Computed values

[PBE] TlGaF4 [I4/mcm]: cell volume per atom = 15.8 Å³/atom
[r²SCAN] NdAu5As2 [P2_1/m]: cell volume per atom = 19.7 Å³/atom
[r²SCAN] LaGaGe [I4_1md]: ρ = 6.65 g/cm³, decomposition energy (negative if stable) = 10 meV/atom, E_coh per atom = 4.40 eV/atom, density of states at the Fermi level = 0.31 per eV per atom
[r2SCAN+rVV10] RbKBiAs [P212121]: shear modulus = 9 GPa, Young's modulus E = 22 GPa
[PBE] FeCo3NiAl3 [R-3m]: ρ = 6.60 g/cm³, decomposition energy (negative if stable) = 32 meV/atom, E_coh per atom = 4.84 eV/atom, density of states at the Fermi level = 0.54 per eV per atom
[r²SCAN] Cs2Sr2U2O9 [P-3m1]: cell volume per atom = 17.5 Å³/atom
[r²SCAN] Ti5Nb4P [Cmcm]: ρ = 6.31 g/cm³, decomposition energy (negative if stable) = 50 meV/atom, E_coh per atom = 5.57 eV/atom, density of states at the Fermi level = 1.16 per eV per atom
[r2SCAN+D4] bismuth antimonide [R3m], orbitals: Bi Sb: energy per unit area required to peel a layer from the bulk = 23.9 meV/Å^2, Bi s-orbital character of the VBM in the freestanding monolayer = 0.0 %, Bi p contribution to the monolayer valence band maximum = 45 %, Sb s-orbital character of the VBM in the freestanding monolayer = 0.0 %, Sb p contribution to the monolayer valence band maximum = 53 %, relative Bi-s weight at the conduction band edge of the isolated layer = 3 %